Crystal; Case; Theory; Remark; Result
H_i in a-In-Ga-Zn-O (In:Ga:Zn = 5:1:6); 162-atom sample no. 2; r2SCAN + transition-state theory; "a learned potential made the glass; the activation energy is too high, to judge by measurements"; "log10 of the defect's diffusivity in cm²/s (charge +1, at 100 °C) -14.9; log10 of the defect's diffusivity in cm²/s (charge +1, at 200 °C) -12.1; log10 of the defect's diffusivity in cm²/s (charge +1, at 300 °C) -10.4; log10 of the defect's diffusivity in cm²/s (charge +1, at 400 °C) -9.2"
V_O in a-In-Ga-O (In:Ga = 1:5); 180-atom sample no. 3; r2SCAN + transition-state theory; "a learned potential made the glass; not checked against measurements; corrected for the glass's own relaxation"; "log10 of the defect's diffusivity in cm²/s (at 100 °C, Fermi level at the conduction band minimum, with trapping at charge 0) -23.2; log10 of the defect's diffusivity in cm²/s (at 200 °C, Fermi level at the conduction band minimum, with trapping at charge 0) -18.8; log10 of the defect's diffusivity in cm²/s (at 300 °C, Fermi level at the conduction band minimum, with trapping at charge 0) -15.9; log10 of the defect's diffusivity in cm²/s (at 400 °C, Fermi level at the conduction band minimum, with trapping at charge 0) -13.9"
O-vacancy defect in a-In-Ga-Zn-O of metal composition In:Ga:Zn = 2:1:1 (atomic); 171-atom sample no. 8; r2SCAN + transition-state theory; "a learned potential made the glass; not checked against measurements"; "log10 of the defect's diffusivity in cm²/s (charge +2, at 100 °C) -23.5; log10 of the defect's diffusivity in cm²/s (charge +2, at 200 °C) -19.0; log10 of the defect's diffusivity in cm²/s (charge +2, at 300 °C) -16.1; log10 of the defect's diffusivity in cm²/s (charge +2, at 400 °C) -14.0"
H_i in a-In-Ga-Zn-O (In:Ga:Zn = 4:2:3); 168-atom sample no. 2; r2SCAN + transition-state theory; "a learned potential made the glass; the activation energy is too high, to judge by measurements"; "log10 of the defect's diffusivity in cm²/s (charge +1, at 100 °C) -20.5; log10 of the defect's diffusivity in cm²/s (charge +1, at 200 °C) -16.3; log10 of the defect's diffusivity in cm²/s (charge +1, at 300 °C) -13.6; log10 of the defect's diffusivity in cm²/s (charge +1, at 400 °C) -11.7"
amorphous gallium zinc oxide (Ga:Zn = 1:5 in atomic ratio) with interstitial hydrogen; 150-atom sample no. 7; HSE06 (relaxed in HSE06) + transition-state theory with r2SCAN prefactors; "a learned potential made the glass; the activation energy is too high, to judge by measurements"; "log10 of the defect's diffusivity in cm²/s (charge +1, at 100 °C) -19.2; log10 of the defect's diffusivity in cm²/s (charge +1, at 200 °C) -15.4; log10 of the defect's diffusivity in cm²/s (charge +1, at 300 °C) -12.9; log10 of the defect's diffusivity in cm²/s (charge +1, at 400 °C) -11.1"
low-density amorphous InGaZnO4 (4.75 g/cm³) with an O vacancy; 168-atom sample no. 5; DD-PBE0 + transition-state theory with r2SCAN prefactors; "a learned potential made the glass; not checked against measurements; corrected for the glass's own relaxation"; "log10 of the defect's diffusivity in cm²/s (at 100 °C, Fermi level at the conduction band minimum, with trapping at charge 0) -42.6; log10 of the defect's diffusivity in cm²/s (at 200 °C, Fermi level at the conduction band minimum, with trapping at charge 0) -33.8; log10 of the defect's diffusivity in cm²/s (at 300 °C, Fermi level at the conduction band minimum, with trapping at charge 0) -28.0; log10 of the defect's diffusivity in cm²/s (at 400 °C, Fermi level at the conduction band minimum, with trapping at charge 0) -24.0"
oxygen vacancy point defect in non-crystalline In2O3; 180-atom sample no. 3; HISS + transition-state theory with r2SCAN prefactors; "a learned potential made the glass; not checked against measurements"; "log10 of the defect's diffusivity in cm²/s (charge +2, at 100 °C) -20.0; log10 of the defect's diffusivity in cm²/s (charge +2, at 200 °C) -16.0; log10 of the defect's diffusivity in cm²/s (charge +2, at 300 °C) -13.4; log10 of the defect's diffusivity in cm²/s (charge +2, at 400 °C) -11.6"
H_i in a-In-Ga-Zn-O (In:Ga:Zn = 5:1:3); 168-atom sample no. 2; DD-PBE0 + transition-state theory with r2SCAN prefactors; "a learned potential made the glass; the activation energy is too high, to judge by measurements"; "log10 of the defect's diffusivity in cm²/s (charge +1, at 100 °C) -22.3; log10 of the defect's diffusivity in cm²/s (charge +1, at 200 °C) -17.5; log10 of the defect's diffusivity in cm²/s (charge +1, at 300 °C) -14.5; log10 of the defect's diffusivity in cm²/s (charge +1, at 400 °C) -12.4"